Simulation summary

Crystal	Symmetry	Case	Method	Remark	Result
strontium calcium oxide (SrCaO₂)	I4₁/amd	-	MACE-MPA-0 (machine-learned potential)	-	volume 15.9 Å³ per atom
Al₂BP₂As	I4̄m2	(100) surface, 7.3 Å thin film	r2SCAN meta-GGA	-	ionization energy 5.14 eV
potassium tantalum niobium oxide (K₂TaNbO₆)	Fm3̄m	-	MS2	doubtful: it includes the strain energy of another functional's geometry	energy of mixing from KTaO3 and KNbO3 in the Pm-3m structure 0.200 meV/atom
ScPdCuSn intermetallic	F4̄3m	(110) surface, 4.5 Å thin film	r2SCAN meta-GGA	-	surface energy 1.24 J/m²
V₅Cu intermetallic	C2/m	-	r2SCAN meta-GGA	-	lattice constant a 4.283 Å; lattice constant b 12.02 Å; lattice constant c 3.022 Å
manganese iron hafnium silicide (MnFeHfSi₂)	I4̄m2	-	SevenNet-l3i5 (machine-learned potential)	without LO-TO splitting	highest zone-center phonon 456 cm⁻¹
Sr₈Mg₄In₁₂Al₁₅Cd	I4̄m2	-	r2SCAN+rVV10	-	density of states within about 0.4 eV of the Fermi level 0.246 states/eV per atom
Y₄AgZn intermetallic	P4/mmm	-	SOGGA	-	density of states within about 0.4 eV of the Fermi level 1.239 states/eV per atom
Be₂Re intermetallic	-	(101̄0)-cut slab, ~11 Å thick	DFT (PBEsol)	-	work function 4.64 eV
aluminum gallium bismuth sulfide (AlGa₃Bi₄S₈)	P1̄	-	DFT (PBEsol)	-	energy of mixing from AlBiS2 and GaBiS2 in the C2/c structure 1.417 meV/atom
V₃Ru₂Ga₂ intermetallic	R3̄m	(101̄1) surface, 3.6 Å thin film	TM	-	density of states within about 0.2 eV of the Fermi level 1.246 states/eV per atom
potassium rhodium selenide (KRhSe₂)	P3̄m1	-	DFT (PBEsol)	-	elastic Debye temperature 277.7 K
barium hafnium titanium oxide (Ba₄Hf₃TiO₁₂)	Amm2	Hf_Ba[0] center (site 1 of 2), simulation box of 40 atoms	r2SCAN meta-GGA	-	net spin moment of the cell 2 μB; largest spin moment on one atom 0.605 μB
Mg2Cd2ZnS3Se2	Cm	-	r2SCAN meta-GGA	-	electron effective mass 0.20 electron masses
vanadium cobalt silicide (VCoSi)	P6̄2m	Va_Si[0] center (next to 3 Co and 6 V), 27-atom cell, chemical potentials of the pure elements	PET-OMat-S (machine-learned potential)	-	formation energy 3.33 eV
OsCl4	Cmmm	neutral Cl vacancy (1-fold site), 30-atom cell	r2SCAN+D3(BJ)-ATM	-	net spin moment of the cell 1 μB; largest spin moment on one atom 1.191 μB